Computed values

Calculations on the (001) surface of ReAl (P4/nmm) with PBE yield a work function of 2.70 eV. With HSE with 33% exact exchange, we obtain for GeO₂ doped to 10^18 cm⁻³ with aluminum, grown at 700 °C in 10^0 bar of hydrogen with the anion chemical potential a fraction 1 of the way from the anion-poor to the anion-rich limit, and subsequently annealed at 700 °C (remark: hydrogen from H2 or its compound with the anion, whichever gives it the lower chemical potential) an acceptor level above the valence band maximum of 0.692 eV. Calculations on Os on Ru(0001) at 100 Pa and 85 °C with RPBE (remark: counted from water less hydrogen) yield an O adsorbate energy of -0.01 eV. Calculations on ScRh (B₂) with Rh richness of 0.03 with our DFT code (PBE, five facets) yield a relative surface area of {100} faces of 38.4 %, an average electronic work function (EWF) of 3.17 eV and an averaged surface stress of 1.14 N/m. Calculations on orthorhombic silicon disulfide (No. 72) with DD-r2SCANH yield a computed bandgap of 5.18 eV. With VASP (mBJ), we obtain for a 0.5 µm InP region doped to a level of 3 × 10¹⁶ per cm³ a V_BD of 27.6 V, a log₁₀ tunnelling current density at breakdown of -13 A/cm², an electron drift velocity at the breakdown field of 0.532 10⁷ cm/s and a field at which the hole impact ionization coefficient reaches 10⁴ cm⁻¹ of 0.437 MV/cm. With PBE, we obtain for BaLa₂Au₃Ge₃ (No. 187) an E_f of -0.82 eV per atom. With r2SCAN, we obtain for Rh₃SnB (No. 127) an E_f of -0.45 eV per atom.